First-principles data

## monoclinic Sr$_{3}$Ga$_{2}$As$_{4}$ (C2/c, No. 15)
r2SCANh results
calculated band gap: 1.54 eV

## tetragonal AgCd$_{2}$AlTe$_{4}$ (I$\bar{4}$2m, No. 121)
HSE06 results
calculated band gap: 1.77 eV

## tetragonal BeInGaSe$_{4}$ (I$\bar{4}$, No. 82)
DD-r2SCANH with spin-orbit coupling results
calculated band gap: 2.73 eV

## orthorhombic CaNdYBeO$_{5}$ (Pna2$_{1}$, No. 33)
DD-RSH-CAM results
remark: 4f levels left out
calculated band gap: 6.88 eV

## monoclinic Ag$_{2}$HgSe$_{2}$ (C2/m, No. 12)
HSE06 results
calculated band gap: 1.20 eV

## trigonal Mg$_{4}$Nb$_{2}$O$_{9}$ (P$\bar{3}$c1, No. 165)
HSE06 results
calculated band gap: 5.38 eV

## triclinic SrUO$_{2}$(SeO$_{3}$)$_{2}$ (P$\bar{1}$, No. 2)
DD-r2SCANH with spin-orbit coupling results
calculated band gap: 5.17 eV

## monoclinic LiVF$_{4}$ (P2$_{1}$/c, No. 14)
HSE06 results
calculated band gap: 3.58 eV

## hexagonal BaAl$_{2}$O$_{4}$ (P6$_{3}$, No. 173)
HSE06 results
calculated band gap: 5.77 eV

## rhombohedral Ca$_{3}$Nb$_{2}$O$_{8}$ (R$\bar{3}$m, No. 166)
r2SCANh results
calculated band gap: 5.67 eV

## orthorhombic DyO(NO$_{3}$) (Pcca, No. 54)
r2SCANh results
remark: 4f levels left out
calculated band gap: 4.36 eV

## monoclinic LiCa$_{2}$Nb$_{3}$O$_{10}$ (P2$_{1}$/c, No. 14)
HSE06 results
calculated band gap: 3.70 eV

## TiGe2O6 (C2/c)
r2SCANh results
calculated band gap: 4.83 eV

## Tl2PbO4 (Fd-3m)
HSE06 results
calculated band gap: 2.11 eV

## tetragonal AgCuZnGeTe$_{4}$ (I$\bar{4}$, No. 82)
HSE06 results
calculated band gap: 0.36 eV

## trigonal ordered Mg$_{0.2}$Zn$_{0.8}$Te (P3m1, No. 156)
HSE06 results
calculated band gap: 2.23 eV

## triclinic BaSbSe$_{2}$F (P$\bar{1}$, No. 2)
HSE06 results
calculated band gap: 1.88 eV

## orthorhombic Hg$_{2}$CdTe$_{3}$ (Imm2, No. 44)
HSE06 results
calculated band gap: 0.47 eV

## pyrochlore Y$_{2}$Hf$_{2}$O$_{7}$
r2SCAN+rVV10 results
calculated band gap: 3.69 eV

## monoclinic KNb$_{5}$Te$_{8}$ (C2/m, No. 12)
r2SCAN+rVV10 results
calculated band gap: 0.00 eV

## tetragonal CdMnAl$_{4}$Se$_{8}$ (P$\bar{4}$, No. 81)
HSE06 results
calculated band gap: 3.18 eV

## orthorhombic Mg$_{2}$InPN$_{4}$ (Pmn2$_{1}$, No. 31)
HSE06 results
calculated band gap: 3.23 eV

## Al2SeS (P3m1)
vdW-DF-cx results
calculated band gap: 0.53 eV

## Bi2ZnB2O7 (Pba2)
r2SCAN results
calculated band gap: 2.96 eV
lab value: Bi2ZnB2O7 (phase not stated): band gap = 3.03 eV